Compound  System  Method  Remark  Result
Hf0.5Sc0.5O1.5N0.17–GaN interface  -  r2SCAN with hybrid band edges  a learned potential made the glass  hole tunneling barrier 0.364 eV
Cmcm V2B3(111) on P4/mmm PdHg(110)  -  r2SCAN+rVV10  -  separation work 2.36 J/m²; minimum atom–atom distance between film and substrate 2.08 Å; contact potential difference 0.34 eV
interstitial chlorine at the interface of GeO2 grown on (111)-oriented germanium  1.79×10¹⁴ atoms/cm²  r²SCAN  another sort of site lies lower; a nearly equal site gives another shift; an idealized interface; this method failed its lab check  segregation energy from bulk Ge -1.75 eV
Pnma Ru2Si(001) on top of R-3 CaSnO3(10-14)  -  r2SCAN+rVV10 with HSE06 band edges  this method failed a lab check: a barrier's change between two metals on one substrate  ΦBn 0.75 eV; ΦBp 4.06 eV
Ti3AlC2 on Ga2AsP(001)  -  r²SCAN  -  specific interfacial energy -0.74 J/m²
P-4m2 AlInAs2(100) [zincblende (110)] on R-3m KSmS2(10-14)  -  r2SCAN+rVV10  -  separation work 0.63 J/m²; minimum atom–atom distance between film and substrate 2.33 Å; interface dipole potential step ΔV 1.63 eV
I4/mmm MoSi2(001) on Pnma GeS(100)  -  r2SCAN+rVV10  -  minimum atom–atom distance between film and substrate 2.23 Å; interface dipole potential step ΔV 0.51 eV
Fm-3m UN2(110) covered by Cc Cu2SiS3(010)  -  r2SCAN+rVV10 with HSE06 band edges  -  valence band step from UN2 to Cu2SiS3 0.49 eV; conduction band step from UN2 to Cu2SiS3 1.65 eV
Nb3Rh on GaP(110)  -  r2SCAN with HSE06 band edges  this method failed its lab check  ΦBn 1.05 eV; ΦBp 1.18 eV
Zr5Si3 on Si(110), with Mg segregated at the interface  -  r²SCAN  -  specific interfacial energy 0.75 J/m²
Fm-3m TbTe(100) on Fm-3m CaS(100)  -  r2SCAN+rVV10  this method failed a lab check: work of separation  separation work 0.45 J/m²
Ru2Si on Si(111), with Zr segregated at the interface  -  r²SCAN  -  specific interfacial energy -0.33 J/m²
Si in place of Ga at the interface of Pd(001) on GaN(0001)  1.42×10¹⁴ per cm²  HSE06  a lone dopant may differ; an idealized interface; the same calculation in r2SCAN failed its lab check on Si and Ge  ΔE (substituting for Ga in bulk GaN, relative to the main interface site) 1.47 eV; energy relative to the main interface site (Ga site, third atomic layer of GaN) 0.00 eV
Fd-3m ZnAl2S4(111) covered by P-3m1 TiS2(0001)  -  r2SCAN+rVV10 with HSE06 band edges  -  valence band step from ZnAl2S4 to TiS2 0.04 eV; conduction band step from ZnAl2S4 to TiS2 -2.76 eV
P63/mmc Ti2AlN(0001) on P3121 GeO2(10-11)  -  r2SCAN+rVV10  this method failed a lab check: work of separation  separation work 3.37 J/m²
P42/mnm TiO2(100) on F-43m AlAs(100)  -  r2SCAN+rVV10  -  separation work 0.97 J/m²; minimum atom–atom distance between film and substrate 1.77 Å; interface dipole potential step ΔV -0.03 eV
MoSi2 on AlN(10-10)  -  r²SCAN  -  specific interfacial energy 2.60 J/m²
Al0.8Sn0.2O1.37N0.15–GaN interface  -  r2SCAN with hybrid band edges  a learned potential made the glass; this method failed a lab check: barrier for electrons  electron tunneling barrier 0.868 eV
crystalline Ti3Al/HfO2 gate stack, with 4.5 interfacial O atoms per nm²  -  r2SCAN with HSE06 band edges  a learned potential made the glass; doubtful  ΦBp 4.253 eV
Ta5Si3 on Si(001), with B segregated at the interface  -  r2SCAN with HSE06 band edges  this method failed its lab check  ΦBn 0.49 eV; ΦBp 0.63 eV
matlockite-structured LaOBr(001)–Ir(111) interface  -  r2SCAN+rVV10  this method failed a lab check: a work of adhesion's change between two substrates  ideal work of separation (W_sep) 0.42 J/m²; work of adhesion (limited to the metal's work of cohesion) 0.42 J/m²; θc 149 degrees
Nb3Au2 on BAs(001)  -  r2SCAN with HSE06 band edges  this method failed its lab check  ΦBn 0.41 eV; ΦBp 1.35 eV
HfO2(001) (baddeleyite type)–Rh(001) interface  -  r2SCAN+rVV10  -  interlayer distance at the interface 1.60 Å
P21 Te2O5(001) covered by P42/mnm SnO2(100)  -  r2SCAN+rVV10 with HSE06 band edges  -  valence band step from Te2O5 to SnO2 -0.08 eV; conduction band step from Te2O5 to SnO2 -0.56 eV